First-principles data

When a C atom (bonded to 3 H and N; one of 6 alike) of intact adsorbed ZrCp(NMe2)3 on fluorinated m-HfO₂(-111) slab with 18.3 F atoms per nm² of surface (adsorption density 0.76 nm⁻²) is calculated with r²SCAN ΔSCF on r²SCAN+rVV10 geometries (remark: not checked against measurements; the surface is metastable, as it has a lower form; partly dissociated, with a bond stretched by over 18%; a bond of the surface opens), the shift in C 1s binding energy from that of C bonded to 3 H and N in tris(dimethylamido)cyclopentadienylzirconium vapour is 1.40 eV, the initial-state part of the C 1s shift (relative to C bonded to 3 H and N in gaseous ZrCp(NMe2)3) is 2.31 eV and the final-state effect on the C 1s BE shift relative to C bonded to 3 H and N in gaseous ZrCp(NMe2)3 is -0.91 eV. When a C atom (in a molecule with no bond to the surface; bonded to 2 O and C) of intact adsorbed EtCOOH on β-Si₃N₄(0001) surface with 6.0 NH₂ and 6.0 NH groups per nm² (adsorption density 0.67 nm⁻²) is calculated with r²SCAN ΔSCF on r²SCAN+rVV10 geometries (remark: not checked against measurements; less sure, as electrons probably drifted into a level that the hole pulls down), the ΔBE(C 1s) relative to the C bonded to 2 O and C in gaseous propanoic acid is -2.28 eV and the final-state (screening) part of the C 1s shift (relative to C bonded to 2 O and C in gaseous EtCOOH) is -1.25 eV. We ran PBEsol ΔSCF on r²SCAN+rVV10 geometries on a C atom (in C8H24N4Zr; bonded to 3 H and N; one of 8 alike) of reacted Zr(NMe2)4 (split into C6H18ClN3Zr (with Cl from the slab, with no bond to the surface) and C2H6N (on Si)) on Cl/Si(100)-(2×1) (1 ML, one Cl per dimer atom) (adsorption density 0.85 nm⁻²) (remark: not checked against measurements; other products may be lower) and found that its ΔEB(C 1s) referenced to the mean of 8 C atoms bonded to 3 H and N in gas-phase TDMAZ is 0.09 eV. When a C atom (bonded to 3 H and C; one of 2 alike) of intact adsorbed SiMe3(NEt2) on uncovered (0001) face of ruthenium (adsorption density 0.99 nm⁻²) is calculated with PBEsol ΔSCF on r²SCAN+rVV10 geometries (remark: not checked against measurements; the hole is probably overscreened in this small cell; a charge-transfer final state, so the main line may lie higher), the core-level C 1s binding-energy shift (relative to C bonded to 3 H and C in gaseous SiMe3(NEt2), after adding the adsorbate-free surface's work function) is 0.20 eV. When a C atom (bonded to 3 H and C; one of 3 alike) of intact adsorbed GaEt3 on clean cubic TaN(100) in a distorted geometry (adsorption density 0.65 nm⁻²) is calculated with PBEsol ΔSCF on r²SCAN+rVV10 geometries (remark: not checked against measurements; the thin slab distorts; the surface is metastable, as it has a lower form; the slab is probably too thin, so it may be 0.4 eV off), the ΔBE (C 1s, adsorbate-free surface WF added) vs. C bonded to 3 H and C in TEGa gas is -1.54 eV. When a C atom (bonded to 1 C at 1.52 Å and 3 Si at 1.96 to 2.01 Å; 1.6 Å from the defect's centre; 1.3 Å into the 4H-SiC from the interface at the Si face (0001) of 4H-SiC) at a regular C-C bond with added F (charge +1; 0.2 Å into the 4H-SiC from the interface at the Si face (0001) of 4H-SiC) in a stack of SiO2 on the polar faces of 4H-SiC (model 4) is calculated with r²SCAN ΔSCF on HSE06 geometries (remark: atoms' shifts narrowly missed their lab check; one small model of the interface; the passivant doesn't stay bonded at the defect; a bond of the stack has broken; the named bond stays whole, and another breaks), the defect-induced shift in the C 1s binding energy of the same atom is 0.98 eV. When a C atom (in a molecule with no bond to the surface; bonded to O and 3 C) of intact adsorbed tBuOH on a-SiO₂ functionalized with OH at 4.1 groups/nm² (adsorption density 0.69 nm⁻²) is calculated with r²SCAN ΔSCF on r²SCAN+rVV10 geometries (remark: not checked against measurements; one small patch, and a learned potential made the glass; the surface is metastable, as it has a lower form), the core-level C 1s binding-energy shift (relative to C bonded to O and 3 C in gaseous tBuOH) is 0.12 eV, the initial-state part of the C 1s shift (relative to C bonded to O and 3 C in gaseous tBuOH) is 0.87 eV and the final-state (screening) part of the C 1s shift (relative to C bonded to O and 3 C in gaseous tBuOH) is -0.75 eV. We ran RPBE ΔSCF on r²SCAN+rVV10 geometries on a C atom (bonded to 3 H and C; C-C 1.51 Å; one of 6 alike) of intact adsorbed Ti(OiPr)4 on uncovered (111) face of copper (adsorption density 0.67 nm⁻²) (remark: not checked against measurements; the hole is probably overscreened in this small cell) and found that its core-level C 1s binding-energy shift (relative to C bonded to 3 H and C in gaseous Ti(OiPr)4, after adding the adsorbate-free surface's work function) is -0.18 eV. We ran r²SCAN ΔSCF on Al at the C position in 4H-SiC (4H polytype, charge -1, on the C site with 4 Si at 1.89 Å, atom: C with 4 Si at 1.84 to 1.89 Å, 3.2 Å from the defect) (remark: such values missed their lab check; metastable, as the same atoms form a lower defect) and found that its carbon 1s core-electron binding energy minus its value at the same site in the defect-free lattice is -0.50 eV, its C 1s core-level binding energy shift relative to the average over C sites in the perfect crystal is -0.47 eV, its initial-state component of the carbon 1s XPS chemical shift, referenced to the same crystallographic site in the defect-free host is -0.44 eV and its screening contribution to the C 1s binding-energy shift with respect to the corresponding site in the pristine crystal is -0.06 eV.